| Formula | Symmetry | System | Method | Result |
|---|---|---|---|---|
| Ag<sub>4</sub>Al<sub>3</sub> | - | film, in (100) orientation,, film thickness ~11 Å, {211}-oriented with respect to the parent cubic axes, Cu in place of the outermost Ag | PBEsol | average nearest-neighbour interatomic distance 2.588 angstrom; thickness between the outermost atoms 9.018 angstrom; shortest interatomic distance between a substituted site and the remainder of the film 2.481 angstrom |
| hexagonal Fe<sub>9</sub>ReGe<sub>8</sub> | P-62m | two solute atoms far from each other | r2SCAN | density of states N(E) averaged over approximately E<sub>F</sub> ± 0.4 eV 0.577 states/eV per atom; spin polarization ratio near the Fermi energy -4.62 %; net μ<sub>spin</sub> per cell 39.95 μB; largest local magnetic moment (spin contribution) 2.447 μB |